At the HSE06 ΔSCF on r2SCAN+rVV10 geometries level, a C atom (in a molecule with no bond to the surface; bonded to 2 H, O and C; one of 3 alike) of intact adsorbed (3-aminopropyl)triethoxysilane on amorphous SiO₂ with a surface Si-CH₃ density of 4.1 nm⁻² (adsorption density 0.69 nm⁻²) (remark: not checked against measurements; one small patch, and a learned potential made the glass) shows a core-level C 1s binding-energy shift (relative to C bonded to 2 H, O and C in gaseous APTES) of -0.19 eV.